Computed values

With HSE06 hybrid DFT, we obtain for Y4ZnGa3 (100) in #44 (slab thickness = 4.0 Å) a work function φ of 2.67 eV. With DFT (PBEsol), we obtain for ordered Sr0.375Ca0.625 (11-20) in #166 (slab thickness = 4.0 Å) a work function φ of 2.75 eV. Calculations on Ni2Zn2Ge (10-10) in #164 (slab thickness = 10.2 Å) with DFT (PBEsol) yield a work function φ of 4.44 eV. With HSE06 hybrid DFT, we obtain for LaPtGa2Al (100) in #44 (slab thickness = 17.0 Å) a work function φ of 4.05 eV.